First-principles data

[MEAM (force field)] NiAl2 (Immm): volume = 13 Å³ per atom
[PBE+D3(BJ)] Al6AsP2Sb3 (No. 8), Te_As, 1 in 4 (remark: doubtful: it includes the strain energy of another functional's geometry): substitution energy = 0.6 eV